[HISS] an O vacancy with added N near the interface of amorphous SiO2 on amorphous InGaZnO4, 0.8 Å into the amorphous InGaZnO4 from interface 1 (remark: one site in one model; a lower structure may be missing; includes a wider rearrangement of the stack; not checked against measurements): energy released on binding a free N atom, with the defect in charge state +2 both before and after = 2.25 eV
[RPBE//rev-vdW-DF2] the reaction Al(CH3CH(CH2)CH3)2Cl* → Al(CH3CH(CH2)CH3)2* + Cl* on Al-terminated Al3Ti(110): barrier height from the adsorbed reactant to the transition state = 0.34 eV, transition-state energy relative to the gas-phase reactant = 0.36 eV
[CCSD(T)//ωB97X-D3(BJ)] Cl-atom loss on electron ionization of gaseous Al(SiH₃)Cl₂ (products: Al(SiH₃)Cl⁺ + Cl + 2 e⁻) (remark: not checked against measurements): thermodynamic threshold energy at 0 K = 11.80 eV
[r²SCAN] amorphous 2:1:1 indium-gallium-zinc oxide, O atom (bonded to 2 In and 1 Zn; 3.34 Å from the defect) at an O vacancy holding one H (charge +1; as H on metal; the missing O was bonded to 4 In; nearest metals In at 2.0 Å, In at 2.3 Å, In at 2.5 Å, In at 2.7 Å and In at 3.6 Å) (remark: not checked against measurements; a learned potential made the glass; without the cell's charged background, about 0.2 eV higher per unit of positive charge; with the core hole its sign may differ): ΔEB(O 1s, initial state) with respect to the pristine-film O average = 0.00 eV, initial-state chemical shift of the O 1s XPS binding energy from the same atom's defect-free value = -0.04 eV